crystal  space group  system  method  remark  formation energy [eV per atom]
Hf6NiGa2  P-62m  -  GGA-PBEsol  -  -0.42
BaZnSi  P63/mmc  -  r²SCAN+D3(BJ)-ATM  -  -0.47
Zr3SiN  Cmcm  -  LDA  doubtful: it includes the strain energy of another functional's geometry  -1.42
HfCo6Si6  P6/mmm  -  PET-OMat-S (machine-learned potential)  -  -0.58
CsAgO  I4/mmm  -  HSE06  -  -0.73
NbW4S8Se2  Cm  two-dimensional (2D) nanosheet, 1 ML  rVV10  -  -0.77
Pt2S3Se  Cm  -  r²SCAN-L  doubtful: it includes the strain energy of another functional's geometry  -0.41
Bi2Sb2STe5  Cm  -  LDA  -  -0.19
SrGeN2  P21/c  -  GGA-PBEsol  -  -0.65
InGa2Al2Sb5  Cm  -  HSE06  -  -0.25
Sc2Se  P63/mmc  -  r²SCAN  -  -1.13
Y3Ru2Zn  P4/mmm  -  GAM  doubtful: it includes the strain energy of another functional's geometry  -0.20